Task: estimate the r²SCAN+rVV10 result for the reaction O-AlMe(OiPr)* + N2O → O-Al(OMe)(OiPr)* + N2 (oxidant's insertion; following O-H* + AlMe2(OiPr) → O-AlMe(OiPr)* + CH4; the grafted Al is bonded to one O and one OH of the surface) on α-cristobalite SiO2(101) with 4.9 single silanols per nm² (1.63 nm² cell).
Answer: change in outward dipole moment per cell from the pre-reaction to the post-reaction surface (any gaseous product removed) -0.05 e Å